DFT results

Formula & Space group & Case & Method & Remark & Result \\
\hline
Ba2 Nb1 O6 Y1 & Fm-3m & +1% strain along [111], no Poisson relaxation & DFT-PBEsol & - & elastic strain energy 0.909 meV atom⁻¹; uniaxial stress σ (positive in tension) 2.284 GPa \\
Co3 Mo1 Si4 & R3 & biaxially strained by +1% in the (0001) plane, cell otherwise fixed & PET-OMat-S (machine-learned potential) & - & elastic strain energy 2.985 meV atom⁻¹; average in-plane stress (tensile positive) 3.862 GPa \\
WMo11 & Immm & +1.8% shear strain between [001] and [010] & PET-MAD-S 1.6 (machine-learned potential) & - & elastic strain energy 1.565 meV atom⁻¹; shear stress 1.803 GPa \\
L21 TiRu$_{2}$Si & - & +1% strain along [110], no Poisson relaxation & LAK & - & elastic strain energy 1.825 meV atom⁻¹; uniaxial stress σ (positive in tension) 4.330 GPa \\
C$_{2}$H$_{18}$CdN$_{2}$O$_{12}$S$_{2}$ & P-1 & biaxial ε$_{∥}$ = +1.6%, (001) plane & r2SCAN+D3(BJ) & - & elastic strain energy 0.925 meV atom⁻¹; average in-plane stress (tensile positive) 0.964 GPa \\
Au1 Ba1 Mg1 & P-62m & under uniaxial strain of +1.5% in the [11-20] direction & DFT-r2SCAN & - & elastic strain energy -1.630 meV atom⁻¹; uniaxial stress σ (positive in tension) -0.455 GPa \\
Mg4 S2 Se1 Te1 & P3m1 & biaxial ε$_{∥}$ = -2%, (0001) plane & DFT-PBEsol & - & elastic strain energy 4.843 meV atom⁻¹; average in-plane stress (tensile positive) -1.531 GPa \\
Al1 Mn1 & P4/mmm & under uniaxial strain of -1.5% in the [110] direction & PET-OMat-S (machine-learned potential) & - & elastic strain energy 1.476 meV atom⁻¹; uniaxial stress σ (positive in tension) -2.376 GPa \\
white tin (Sn) & - & +2.4% strain along [001], no Poisson relaxation & DFT-r2SCAN & doubtful & elastic strain energy 3.647 meV atom⁻¹ \\
Y2SeO6 & I-42m & -1% biaxial strain in the (110) plane & PET-MAD-S 1.6 (machine-learned potential) & - & elastic strain energy 2.169 meV atom⁻¹; average in-plane stress (tensile positive) -2.637 GPa \\
Bi1 Li9 Sb2 & Immm & biaxial ε$_{∥}$ = -0.75%, (001) plane & SevenNet-l3i5 (machine-learned potential) & - & elastic strain energy 0.487 meV atom⁻¹; average in-plane stress (tensile positive) -0.584 GPa \\
Ag4 O8 Si1 Sn1 Zn2 & P1 & biaxially strained by -2.4% in the (100) plane, cell otherwise fixed & MACE-MPA-0 (machine-learned potential) & - & elastic strain energy 10.53 meV atom⁻¹; average in-plane stress (tensile positive) -5.142 GPa \\
alpha-TeVO4 & P21/c & +1% biaxial strain in the (100) plane & PET-OMat-S+D3(BJ) (machine-learned potential) & - & elastic strain energy 1.359 meV atom⁻¹; average in-plane stress (tensile positive) 1.707 GPa \\
As3 Be4 Cs1 & P4/mmm & under uniaxial strain of +1.5% in the [001] direction & PET-MAD-S 1.6 (machine-learned potential) & - & elastic strain energy 0.884 meV atom⁻¹; uniaxial stress σ (positive in tension) 0.995 GPa \\
F1 Mg6 N1 Si1 Sn1 & F-43m & under uniaxial strain of -0.8% in the [111] direction & DFT-HSE06 & - & elastic strain energy 0.377 meV atom⁻¹; uniaxial stress σ (positive in tension) -0.934 GPa \\
Cd2 S1 Se1 Te2 Zn2 & Amm2 & biaxial ε$_{∥}$ = -0.8%, (001) plane & MACE-MPA-0+D3(BJ) (machine-learned potential) & - & elastic strain energy 0.480 meV atom⁻¹; average in-plane stress (tensile positive) -0.353 GPa \\
Co2 Ni1 Pd1 Pt2 & P4mm & biaxially strained by +1.5% in the (001) plane, cell otherwise fixed & EAM (force field) & - & elastic strain energy 7.737 meV atom⁻¹; average in-plane stress (tensile positive) 6.246 GPa \\
Ge2 Hf1 Nb3 Si2 & Pm & +3.6% shear, axes [001] and [010] & MACE-MPA-0 (machine-learned potential) & - & elastic strain energy 8.539 meV atom⁻¹; shear stress 4.616 GPa \\
Pd1 Se2 & P2$_{1}$/c & biaxial ε$_{∥}$ = -3%, (010) plane & optB88-vdW & - & elastic strain energy 13.95 meV atom⁻¹; average in-plane stress (tensile positive) -3.373 GPa \\
As1 Ba1 Sb1 & P2$_{1}$/m & under uniaxial strain of +1% in the [001] direction & DFT-PBEsol & - & elastic strain energy 0.423 meV atom⁻¹; uniaxial stress σ (positive in tension) 0.462 GPa \\
2H delafossite CuAlO$_{2}$ & - & +2.25% shear, axes [1-100] and [0001] & DFT-PBEsol & - & elastic strain energy 0.606 meV atom⁻¹; shear stress 0.854 GPa \\
β-HgS & F-43m & under uniaxial strain of -3.6% in the [111] direction & sX-LDA & - & elastic strain energy 8.569 meV atom⁻¹; uniaxial stress σ (positive in tension) -2.368 GPa \\
Co6 Ge3 Si1 & Cm & under uniaxial strain of -3.6% in the [001] direction & DFT-r2SCAN & - & elastic strain energy 13.35 meV atom⁻¹; uniaxial stress σ (positive in tension) -9.751 GPa \\
YWF6 & Fm-3m & +1% biaxial strain in the (001) plane, other dimensions held & CHGNet 0.3.0 (machine-learned potential) & - & elastic strain energy 3.130 meV atom⁻¹; average in-plane stress (tensile positive) 2.328 GPa \\